DFT results

N dangling bond (backed by two Si) with added H near the interface of SiO2 on Si3N4 (model 2), 5.1 Å into the a-Si3N4 from interface 1 / DFT (r2SCAN) (remark: one site in one model; shallow levels aren't counted; a lower structure may be missing) / charge state stable throughout the band gap of amorphous Si3N4 0.00 e